Calculated properties

| crystal | space group | system | functional | remark | result |
|---|---|---|---|---|---|
| RuAl (ruthenium monoaluminide) | No. 221 | random distribution of Pd on the Ru sublattice, 6% of Ru sites, equivalent to 2.8 per 100 total lattice sites | PBEsol | - | density of states at the Fermi level 0.76 states/(eV atom) |
| Re (rhenium) | No. 194 | unsupported 2.23-nm-thick nanosheet with (0001) faces, made, thickness of 10 atomic planes | RPBE on rescaled r2SCAN geometries | - | density of states at the Fermi level 0.709 states/(eV atom) |
| Ta | Im-3m | randomly placed Zn atoms on Ta sites, 3.0 per 100 lattice sites | PBEsol | - | density of states at the Fermi level 1.2 states/(eV atom) |
| PdSi (palladium monosilicide) | No. 62 | free-standing [010] NW (diameter 0.99 nm), 18 atoms per unit cell, composition Pd$_{9}$Si$_{9}$ | PBEsol on rescaled r2SCAN geometries | - | density of states at the Fermi level 0.333 states/(eV atom) |
| CuAl$_{2}$ (copper dialuminide) | No. 140 | unsupported 3.11-nm-thick nanosheet with (110) faces, made, atomic layers: 29, termination: Al on both faces, as-cut spacing to next Al layer: 1.35 Å, adsorbate: ordered F on top face, coverage: 4.9 atoms/nm² | PBEsol on rescaled r2SCAN geometries | - | density of states at the Fermi level (per atom of the conductor) 0.318 states/(eV atom) |
| Ru$_{30}$W$_{45}$N$_{25}$ in the amorphous state | - | melted and then quenched | PBEsol | a learned potential made the glass | density of states at the Fermi level 0.59 states/(eV atom) |
| Al$_{3}$Pd$_{2}$ | No. 164 | unsupported 0.21-nm-thick nanosheet with (11$\bar{2}$0) faces, made, number of atomic layers N = 1 | PBEsol + non-self-consistent spin-orbit coupling on rescaled r2SCAN geometries | - | density of states at the Fermi level 0.643 states/(eV atom) |
| AlIr | No. 221 | nitrogen atoms inserted at random interstitial positions, defect-to-lattice-site ratio 11.8:100, DFT site search used to set the initial position | r2SCAN on PBEsol geometries | the interstitials may not be on their most stable site; many interstitials left their starting site; not fully relaxed | density of states at the Fermi level 0.20 states/(eV atom) |
| CoSi$_{2}$ (cobalt disilicide) | No. 225 | random distribution of Co on the Si sublattice, 9% Si-site defects, equivalent to 5.8 in every 100 lattice sites, spins initialized ferromagnetically | LDA on PBEsol geometries | - | density of states at the Fermi level 0.48 states/(eV atom) |
| NiAl (nickel monoaluminide) | No. 221 | random distribution of Sb on the Al sublattice, 24% of Al sites, equivalent to 11.8 per 100 total lattice sites | PBEsol | a cell changed shape, which a film might not allow | density of states at the Fermi level 0.36 states/(eV atom) |
| AlCu$_{3}$ | No. 59 | unsupported 0.84-nm-thick nanosheet with (100) faces, made, a shorter than b, 4 atomic layers | r²SCAN | - | density of states at the Fermi level 0.337 states/(eV atom) |
| Ta$_{2}$N (tantalum heminitride) | No. 164 | free-standing [0001] NW (diameter 0.46 nm), 6 atoms per unit cell, composition Ta$_{4}$N$_{2}$ | PBEsol + non-self-consistent spin-orbit coupling on rescaled r2SCAN geometries | run without spin, though it may be magnetic | density of states at the Fermi level 1.49 states/(eV atom) |
| Al | Fm-3m | randomly placed S atoms on Al sites, 12.0 per 100 lattice sites | LDA on PBEsol geometries | the lattice partly rebuilt itself on relaxing; a cell changed shape, which a film might not allow | density of states at the Fermi level 0.38 states/(eV atom) |
| Mo2N | I41/amd | free-standing 0.48 nm diameter [110] nanowire, 9 atoms per repeat, as Mo6N3 | PBEsol on rescaled r2SCAN geometries | partly reconstructed from the ideal cut; functionals differ widely on its moments | density of states at the Fermi level 0.327 states/(eV atom) |
| NbAs (niobium monoarsenide) | No. 109 | unsupported 0.69-nm-thick nanosheet with (100) faces, made, thickness of 4 atomic planes | RPBE on rescaled r2SCAN geometries | functionals differ widely on its moments | density of states at the Fermi level 0.877 states/(eV atom) |
| Al$_{3}$Os$_{2}$ | No. 139 | unsupported 2.12-nm-thick nanosheet with (001) faces, made, slab of 15 atomic layers cleaved to leave Al 1.26 Å above the underlying Os plane on each face | r²SCAN | - | density of states at the Fermi level 0.248 states/(eV atom) |
| TaSi2 | P6222 | free-standing 0.66 nm thick (0001) film, 3 atomic layers | r²SCAN | - | density of states at the Fermi level 0.956 states/(eV atom) |
| NiSi$_{2}$ (nickel disilicide) | No. 225 | random distribution of W on the Ni sublattice, 17% of Ni sites, equivalent to 5.8 per 100 total lattice sites | PBEsol | - | density of states at the Fermi level 0.24 states/(eV atom) |
| Al$_{3}$Hf | No. 139 | unsupported 1.17-nm-thick nanosheet with (112) faces, made, D0_22 structure, 5 atomic layers thick | PBEsol on rescaled r2SCAN geometries | - | density of states at the Fermi level 0.423 states/(eV atom) |
| Ni$_{2}$Si (dinickel silicide) | No. 62 | random distribution of F on the Ni sublattice, 9% of Ni sites, equivalent to 6.2 per 100 total lattice sites | PBEsol | many defects may have changed form on relaxing | density of states at the Fermi level 0.40 states/(eV atom) |
| Ru (elemental ruthenium) | No. 194 | random distribution of Mo on the Ru sublattice, 3.1 for every 100 atomic sites of the perfect crystal | PBEsol | - | density of states at the Fermi level 0.83 states/(eV atom) |
| OsSi (osmium monosilicide) | No. 221 | free-standing [100] NW (diameter 1.15 nm), 24 atoms per unit cell, composition Os$_{12}$Si$_{12}$ | RPBE on rescaled r2SCAN geometries | run without spin, though it may be magnetic | density of states at the Fermi level 0.682 states/(eV atom) |
| Al$_{2}$Sc | No. 227 | unsupported 1.69-nm-thick nanosheet with (110) faces, made, 13 atomic layers, symmetric Al termination | RPBE on rescaled r2SCAN geometries | - | density of states at the Fermi level 0.663 states/(eV atom) |
| Co (cobalt metal) | No. 194 | unsupported 1.7-nm-thick nanosheet with (10$\bar{1}$0) faces, made, 16 atomic layers thick, outermost Co layer on each side 0.71 Å from the subsurface layer before relaxation | r2SCAN on rescaled PBEsol geometries | - | density of states at the Fermi level 0.812 states/(eV atom) |